Calculated properties

YSeF (P6_3/mmc), (11-20) surface plane, d_slab = 9.9 Å by PBEsol → surface energy per unit area 0.82 J/m^2
PdZnIn4 (P4/mmm), Al_In, 1-in-16 replacement by PBEsol → average DOS within approximately ±0.4 eV of the Fermi level 0.326 states/eV per atom
CoGa2 (I4/mmm) by PBEsol → average DOS within approximately ±0.2 eV of the Fermi level 0.552 states/eV per atom, arithmetic mean of the Voigt and Reuss shear moduli 62.14 GPa, polycrystalline Young's modulus (Hill) 161.0 GPa, stiffness matrix element C11 223.3 GPa, stiffness matrix element C12 60.05 GPa, stiffness matrix element C13 101.6 GPa
Pd2In (Pnma), (010) surface plane, d_slab = 10.4 Å by HSE06 → average DOS within approximately ±0.2 eV of the Fermi level 0.286 states/eV per atom